Calculated properties

| Formula | Case | Functional | Remark | top of the proposed energy profile, with the gas-phase reactant as the zero of energy [eV] |
|---|---|---|---|---|
| reaction Al(CH3CH(CH2)CH3)3* → Al(CH3CH(CH2)CH3)2* + CH3CH(CH2)CH3* on Al-terminated θ-CuAl2(001) precovered with 1.6 hfac per nm² | 1.83 nm² cell, hfac: hexafluoroacetylacetonate | optB88-vdW//rev-vdW-DF2 | the same calculation in rev-vdW-DF2 missed its lab check on clean surfaces' barriers; the barrier may be far too high, as the top wasn't joined to the reactant; no saddle, as the path falls straight to the products | -0.82 |
| the reaction SiH3N(CH3)2* → N(CH3)2* + SiH3* on Si-terminated CoSi2(111) precovered with 9.0 Cl per nm² | 1.12 nm² cell | RPBE//rev-vdW-DF2 | the surface itself rearranges; the layer rearranges into a higher form than its reference, and a lower one may exist; may include a further rebuilding of the surface; a lower path may have been missed; no saddle, and the path may rise further | 3.16 |
| reaction Rh(C2H4)2(acac)* → Rh(C2H4)(acac)* + C2H4* on Rh(111) precovered with 10.2 Si per nm² | 1.57 nm² cell, acac: acetylacetonate | RPBE//rev-vdW-DF2 | no saddle was found on the path; further bonds break past the saddle | -1.22 |
| reaction Ni(CH2CHCH2)(Cp)* → Ni(Cp)* + CH2CHCH2* on Ni-terminated δ-Ni2Si(100) (axes b < a < c) precovered with 1.9 CH2CHCH2 per nm² | supercell area of 1.05 nm² | r2SCAN+rVV10//rev-vdW-DF2 | the same calculation in rev-vdW-DF2 missed its lab check on clean surfaces' barriers; the layer rearranges into a higher form than its reference, and a lower one may exist; no saddle was found on the path | -1.58 |